Computed values

| Formula | Case | Theory | Remark | Final-state (screening) contribution to the Zn 2p3/2 binding energy shift from the substrate line [eV] |
|---|---|---|---|---|
| hydroxylated (0001) slab of wurtzite ZnO (bridging OH: 5.6 nm⁻²) | surface Zn atom (bonded to 3 O, and to O of the adsorbate; 1.3 Å below the adsorbate-free surface's top heavy atom; Zn-O 1.96 to 1.98 Å, Zn-adsorbate O 2.06 Å) beside intact adsorbed acetic acid, coverage 0.92 per nm² | r²SCAN ΔSCF on r²SCAN+rVV10 geometries | the slab has an unscreened polarization field; at best metastable, as a reacted form is lower; a bond of the surface opens | 0.23 |